When Sn-119 Moessbauer spectrometry of SnAgYS3 (Pnma) is calculated with DFT-r2SCAN, the isomer shift against CaSnO3 or SnO2 (Sn) is 3.53 mm/s, the quadrupole splitting (Sn) is 0.93 mm/s, the field gradient Vzz (Sn) is -11.1 ×10²¹ V/m² and the field gradient's asymmetry (Sn) is 0.20.